Calculated properties

When the reaction Br(g) → Br(surface) on Br-adsorbed Ru(10$\bar{1}$0) (θ = 1.1 Br/nm², initially adsorbate-free surface) (0.92 nm² cell) is calculated with r2SCAN+rVV10 (remark: this method missed its lab check; r2SCAN+rVV10's magnetism here may be an artefact), the mean energy of reaction for building up this coverage from zero is -3.86 eV. When the reaction H2O(g) → O(surface) + H2(g) on initially bare Pd(111), after adsorbing 3.8 O per nm² (0.79 nm² cell) is calculated with RPBE//r2SCAN+rVV10 (remark: r2SCAN+rVV10 missed its lab check; its electronic state is in doubt; r2SCAN+rVV10's magnetism here may be an artefact), the mean energy of reaction for building up this coverage from zero is 1.49 eV. We ran RPA@PBEsol//r2SCAN+rVV10 on the reaction 1/2 H2(g) → H(surface) on initially bare GaN(10-10), after adsorbing 4.1 H per nm² (0.99 nm² cell) (remark: not checked against measurements) and found that its mean energy of reaction for building up this coverage from zero is -0.93 eV.